Calculated properties

InGaZnO4 quenched into the amorphous state at 270 K ps⁻¹, Zn atom (bonded to 5 O; 3.49 Å from the defect) at interstitial H (charge -1; as a hydroxyl; nearest metals Ga at 2.4 Å, In at 2.5 Å, Zn at 2.5 Å, In at 2.8 Å and In at 2.8 Å) by r²SCAN (remark: not checked against measurements; a learned potential made the glass; metals trap two of the electrons, and in HSE06 such forms are almost never as stable as charge +1; includes a lasting rearrangement of the glass; without the cell's charged background, about 0.2 eV higher per unit of positive charge; with the core hole its sign may differ) → Zn 1s binding energy shift without final-state effects, relative to the Zn average in the defect-free film 0.06 eV, Zn 1s binding energy shift without final-state effects, relative to the same atom in the absence of the defect -0.35 eV
CH3OH adsorbed on Ir(211) precovered with 1.6 hfac per nm², 1.82 nm² cell, hfac: hexafluoroacetylacetonate by rev-vdW-DF2 (remark: this method missed its lab check on clean surfaces; the clean surface's cell may differ in width) → E_ads − E_ads(clean surface), positive if weaker -0.44 eV
SiF4 adsorbed on H-terminated Si(100)-(2×1) with one H per dimer atom, not dissociated, surface concentration 0.85E14 cm-2 by r2SCAN+rVV10 → net Bader charge of the adsorbate -0.05 e, E_vac(after adsorption) − E_vac(before adsorption) 0.04 eV
gaseous MoCl5(SMe2), name: pentachloro(dimethyl sulfide)molybdenum by binary-encounter-Bethe (BEB) theory on Hartree-Fock orbitals with an ωB97M-V threshold (remark: not checked against measurements; its ionization threshold is unsure; Hartree-Fock's electronic state may differ from DFT's) → total electron-impact ionization cross section at 70 eV 28.1 Å², total electron-impact ionization cross section at 100 eV 27.1 Å², total electron-impact ionization cross section at 200 eV 21.2 Å², total electron-impact ionization cross section at 500 eV 12.3 Å², total electron-impact ionization cross section at 1000 eV 7.40 Å²
added copper atom in amorphous SiO2 of normal density made by bond switching, charge state +1, averaged over cells by PBEsol on r2SCAN geometries (remark: not checked against measurements; the glass is a bond-switching model) → barrier for 10 Å migration out of its deepest site 0.74 eV
monoclinic hafnium(IV) oxide (P2_1/c), Mg_Hf-C_O, ground-state structure at each charge state q by r²SCAN (remark: its two charges lie on unlike sites or axes; not checked against measurements) → (+1/0) charge transition level above the VBM 2.60 eV, pressure coefficient of the (+1/0) transition level relative to the valence band maximum 22 meV/GPa, d(EC − ET)/dp, +1/0 level -17 meV/GPa
HNMe2 adsorbed on bare Si0.5Ge0.5(100), with buckled dimers (p(2×2)), not dissociated, surface concentration 0.82E14 cm-2 by r2SCAN+rVV10 (remark: one random arrangement of the alloy) → net Bader charge of the adsorbate -0.03 e, E_vac(after adsorption) − E_vac(before adsorption) -0.93 eV
an isolated pair of neutral Ar and Mo atoms, lowest electronic state found, classical scattering by the repulsive part of the potential, by centre-of-mass energy by scalar-relativistic Hartree-Fock (remark: not checked against measurements) → MTCS at 100 eV 4.24 Å², MTCS at 300 eV 2.49 Å², MTCS at 1000 eV 1.26 Å², MTCS at 3000 eV 0.607 Å²
carborundum (P6_3mc), substitutional Sn on the Si site at the C core of the basal 90° Shockley partial dislocation, 4H polytype, Burgers vector 1/3⟨1-100⟩, line along ⟨11-20⟩, glide plane (0001), core structure: glide set, with the double-period reconstruction, one defect per 12.3 Å of line by r²SCAN → nearest-neighbour distance of Sn in the bulk, charge state 0 2.09 Å, Löwdin partial charge of Sn in the bulk for the 0 charge state 1.09 e, V_rel in bulk (charge state 0) 9.6 Å³
titanium monoaluminide (P4/mmm), F bound to the Al vacancy, F in 4-fold Ti coordination by r²SCAN (remark: run without spin, though r2SCAN would give the crystal moments) → nearest F–Ti separation 2.14 Å, distance from F to the nearest ideal Al lattice site (vacant) 1.26 Å
anatase-type TiO2 doped with 1 Ti-site B and 1 O-site F per 8 formula units, most stable configuration found, fully relaxed cell, P1 symmetry, ideal anatase axes with a ≤ b by r2SCAN+rVV10 (remark: not checked against measurements; the cell is polar, so this may be a frozen ferroelectric's response; includes local shifts around the defects) → P_ion (formal charges) 22.2 μC cm⁻²
reaction Ru(acac)(CO)* → Ru(acac)* + CO* on Ru(10-15), acac: acetylacetonate by harmonic transition-state theory on r2SCAN+rVV10//rev-vdW-DF2 (remark: the same calculation in rev-vdW-DF2 missed its lab check on barriers) → log10 of the forward rate coefficient in s⁻¹ at 200 °C 11.1, log10 of the forward rate coefficient in s⁻¹ at 300 °C 11.4, log10 of the forward rate coefficient in s⁻¹ at 400 °C 11.6, log10 of the reverse rate coefficient in s⁻¹ per surface site at 300 °C, for unit coverages of the reacting species 10.5
bare W(110), C atom (bonded to 3 H and C) of intact adsorbed EtOH, coverage 0.88 per nm² by RPBE ΔSCF on r2SCAN+rVV10 geometries (remark: its lab check passed, but had no case like this) → C 1s core-level binding energy (CLBE, Fermi-level reference, aligned to one measured peak) 285.26 eV
the aqueous cleavage of the Si-O bond of Si(CH3)3-OSi(OH)3 (a cluster model of a silylated oxide or low-k film) by NH3, 3 further explicit waters, etchant at 1 mol/L, direct path with no adduct by ωB97M-V/SMD//B3LYP-D4 (remark: this method missed its lab check) → contribution of the gas-phase electronic energy to Δ‡G at T = 25 °C 146.9 kJ mol⁻¹, contribution of implicit solvation to the free energy of activation at 25 °C -109.4 kJ mol⁻¹, zero-point correction to the Gibbs free energy barrier at 25 °C 14.3 kJ mol⁻¹, ΔH_therm contribution to ΔG‡(25 °C) -3.3 kJ mol⁻¹, −TΔS contribution to ΔG‡ at 25 °C 60.5 kJ mol⁻¹
β-Ga2O3 (C2/m), Ca on Ga's site next to interstitial H, charge 0, at a 6-fold site of Ga, C1 symmetry, local vibrational mode: the 3rd highest of 3, a bend or wag of H across its bond to O by PBEsol at r2SCAN's lattice → harmonic vibrational frequency (80-site supercell, single k-point) 997 1/cm
Cl on an outer site of N in free-standing monolayer MoSi2N4 by HSE → preferred charge state when the Fermi level lies at the middle of the band gap 0.00 e, maximum stable charge state 0.00 e, most negative stable charge state -1 e